We ran PBEsol on a neutral Nb-on-Ti antisite in TiNb5Al2C4 (space group P-3m1) (48-atom cell) and found that its N(E) within ~0.4 eV of EF is 0.287 states/eV per atom.